At the rev-vdW-DF2 level, the (112̄0) face of V₂CSn MAX phase (7.7 Å slab) shows a DOS within ~0.2 eV of EF of 0.876 states/eV per atom.

At the BLYP level, Cs2Rb2Na4Se3S (I4mm) (remark: doubtful: it includes the strain energy of another functional's geometry) shows a formation energy of -1.32 eV/atom.

At the r2SCAN meta-GGA level, neutral Sn on the Pd site in PdCuSn₂ (P3̄m1) (supercell size: 36 atoms) shows a DOS within ~0.4 eV of EF of 0.324 states/eV per atom.

At the r2SCAN meta-GGA level, RbCrCl₃ (C2/c) (remark: not the ground state) shows a magnetization M of 0.80 μB/atom.